Calculations on Br substituting for O in m-HfO2 (3-coordinate O site, mean O–Hf bond length 2.08 Å, spin-only moments 0 μB (charge +5) and 1 μB (charge +4)) with DFT-r2SCAN (remark: it has rearranged away from the named sites; one charge is never the lowest (negative U); an unsure charge correction; one charge would lose its carrier to a band; the host also self-traps holes; such energies were too low in their lab check) yield a vertical photoionization energy for hole emission from charge state +5 of 1.36 eV.